Within an independent-particle absorption spectrum (r²SCAN+rVV10, shifted to G0W0's gap), tetragonal SnNaTeI in P4/nmm is found to have an α(1064 nm) of 10.96 per μm, a Δn at 1064 nm of 2.396, a refractive index n (λ = 1064 nm) of 5.15 and a theoretical absorption onset relative to the band gap of 0.00 eV.